Within r2SCAN+rVV10, a freestanding (010)-oriented HfO₂ thin film 6 cation layers thick, cut from the ferroelectric orthorhombic Pca2_1 phase (polar axis c, 2×1 cell, bare, doped with 2 Gd for Hf and 1 O vacancy per 53 Å² cell, dopants in the second cation layer at the face with the higher vacuum level before doping) (remark: this method missed its lab check; includes the doped film's leaving its phase with the dopants in the middle) is found to have a dopant segregation energy relative to the middle of the slab (negative = favorable) of 0.116 eV per Gd.